Calculated properties

HSE06 gives an Ag-for-Mg substitution in tetragonal ZnMgSe₂ (No. 115) (an ordered alloy) a nearest-neighbour distance dNN of Ag (neighbour: Se), charge +1 of 2.57 Å, a Δr(Ag) from the lattice site, q = +1 of 0.01 Å, a nearest-neighbour distance dNN of Ag (neighbour: Se), charge -1 of 2.60 Å and a Δr(Ag) from the lattice site, q = -1 of 0.01 Å.